1. ScGe2GaTe5 in P3m1, no. 156, at the lattice parameters of ScGe2SbTe5: rev-vdW-DF2 mean density of states in a window of roughly ±0.2 eV centred on EF 0.417 states/eV per atom
2. fluorite-type nickel disilicide, uniaxial [110] strain of -0.75%: r2SCAN meta-GGA mean density of states in a window of roughly ±0.2 eV centred on EF 0.277 states/eV per atom, mean Fermi speed 6.765 10⁵ m/s
3. iron platinum in R-3m, no. 166: DFT-LDA mean density of states in a window of roughly ±0.2 eV centred on EF 0.853 states/eV per atom, mean Fermi speed 4.069 10⁵ m/s, spin polarization around the Fermi energy -53.79 %, largest atomic spin magnetic moment 2.902 μ_B [experiment: FePt (CuAuI type, P4/mmm): ordered moment 2.8 μB (for Fe, 300 K, atomically ordered)]
4. rock-salt ScN in Fm-3m, +1% uniaxial strain along [001]: TPSS mean density of states in a window of roughly ±0.2 eV centred on EF 0.018 states/eV per atom
5. AlAg in Fd-3m, no. 227: revPBE mean density of states in a window of roughly ±0.2 eV centred on EF 0.444 states/eV per atom, mean Fermi speed 9.232 10⁵ m/s
6. CoPtTi2 in P4/mmm, no. 123: SCAN mean density of states in a window of roughly ±0.2 eV centred on EF 1.189 states/eV per atom
7. NbVN2 in P3m1: DFT-LDA mean density of states in a window of roughly ±0.2 eV centred on EF 0.567 states/eV per atom, mean Fermi speed 2.640 10⁵ m/s
8. C11b molybdenum digermanide, -1% equibiaxial strain in (001): GGA-PBE mean density of states in a window of roughly ±0.2 eV centred on EF 0.282 states/eV per atom, mean Fermi speed 4.089 10⁵ m/s, strain energy per atom 3.644 meV atom⁻¹, average in-plane stress (tensile positive) -3.720 GPa